First-principles data

compound & symmetry & case & method & result \\
\hline
Si$_{2}$GeSn & No. 156 & biaxially strained by +2.4% in the (11$\bar{2}$0) plane & rSCAN & density of states N(E) averaged over approximately E$_{F}$ ± 0.2 eV 0.184 states/eV per atom \\
CrNi$_{3}$ & No. 166 & biaxially strained by -3.6% in the (0001) plane & r²SCAN & density of states N(E) averaged over approximately E$_{F}$ ± 0.2 eV 1.175 states/eV per atom; Fermi velocity averaged over the Fermi surface 3.184 10⁵ m/s; spin polarization near the Fermi level -41.15 %; largest atomic spin magnetic moment 0.539 Bohr magnetons \\
L10 PdPt & No. 123 & - & PBE & density of states N(E) averaged over approximately E$_{F}$ ± 0.2 eV 1.895 states/eV per atom; Fermi velocity averaged over the Fermi surface 3.231 10⁵ m/s \\
Ge2C3 & R3m & -1% biaxial strain in the (0001) plane & rVV10 & density of states N(E) averaged over approximately E$_{F}$ ± 0.2 eV 0.155 states/eV per atom; E$_{strain}$ 2.306 meV per atom; mean in-plane stress (negative in compression) -3.569 GPa \\